Formula & Space group & Case & Theory & E(ε) − E(0) [meV per atom] & Average of the two in-plane principal stresses (tension taken as positive) [GPa] \\
\hline
Zn$_3$Be$_3$S$_5$Se & P3m1, trigonal & (0001)-plane biaxial strain: +1% & PET-MAD-S 1.6 (machine-learned potential) & 1.826 & 1.655 \\